According to rev-vdW-DF2, N2 on MeCp-covered Ir(111) (MeCp coverage 1.9 nm⁻²) (surface cell area 1.61 nm²) (remark: this method missed its lab check on clean surfaces; the clean surface's cell may differ in width) has an adsorption energy difference from the bare surface (positive if weaker) of 0.06 eV.

At the optB88-vdW//rev-vdW-DF2 level, H2/Ru(10-15) precovered with dmbd at a density of 1.8 nm⁻² (1.69 nm² cell, dmbd: 2,3-dimethylbutadiene) (remark: the same calculation in rev-vdW-DF2 missed its lab check on clean surfaces; an adsorbed state may be short-lived; it may split as it lands; the clean surface's cell may differ in width) shows an adsorption energy difference from the bare surface (positive if weaker) of 0.07 eV.

At the RPBE//rev-vdW-DF2 level, RhCl3 on Cl/Rh(111) at an Cl precoverage of 6.0 atoms/nm² (surface cell area 1.01 nm²) (remark: the same calculation in rev-vdW-DF2 missed its lab check on clean surfaces; an adsorbed state may be short-lived; it may split as it lands) shows an adsorption energy difference from the bare surface (positive if weaker) of 2.26 eV.

At the RPBE//rev-vdW-DF2 level, the N2 adsorbate on Mo(110) precovered with acetylacetonate (acac) at an areal density of 2.3 nm⁻² (1.75 nm² cell, acac: acetylacetonate) (remark: the same calculation in rev-vdW-DF2 missed its lab check on clean surfaces; the layer rearranges into a higher form than its reference, and a lower one may exist; the layer has a lower arrangement that the search missed; the clean surface's cell may differ in width) shows an adsorption energy difference from the bare surface (positive if weaker) of 0.49 eV.